First-principles data

GaV2O5 (space group C2/c) by r2SCAN+U => shear modulus 73 GPa, Young's modulus 189 GPa
LiFe3Ni3P4 (space group P-6m2) by DFT (r2SCAN) => shear modulus 75 GPa, Young's modulus 191 GPa
LiV4Co2B12 (space group Immm) by DFT (r2SCAN) => shear modulus 229 GPa, Young's modulus 537 GPa
Fe3Sn7 (space group Im-3m) by DFT (r2SCAN) => shear modulus 27 GPa, Young's modulus 69 GPa